Computed values

Task: estimate the DFT-PBE result for InAlN2 [Pna21].
Answer: cell volume per atom 13 Å3/atom

Task: estimate the r²SCAN+D3(BJ)-ATM result for W₃ReS₈ [Pmm2, #25] ([001] axis strained uniaxially by -1.2%).
Answer: cell volume per atom 18 Å3/atom

Q: What does MACE-MPA-0 (machine-learned potential) give for Cs₃NbO₈ [I4̄2m, #121]?
A: The cell volume per atom is 20 Å3/atom.

Task: estimate the DFT-PBEsol result for TiSi₂O₆ [C2, #5] ((001)-plane biaxial strain: -1.6%).
Answer: cell volume per atom 14 Å3/atom

Task: estimate the DFT-PBEsol result for ScInN₂ [C2/m, #12] ((001)-plane biaxial strain: +2%).
Answer: cell volume per atom 12 Å3/atom

Q: What does DFT (LDA) give for GeSb2S2Te2 [Cm] (at 1.5 GPa)?
A: The cell volume per atom is 26 Å3/atom.

Task: estimate the MACE-MPA-0 (machine-learned potential) result for Co3Ni4Cu [P3m1].
Answer: cell volume per atom 11 Å3/atom

Q: What does DFT-r2SCAN give for GeSc₂SeTe₃ [Imm2, #44] (under 3 GPa)?
A: The cell volume per atom is 26 Å3/atom.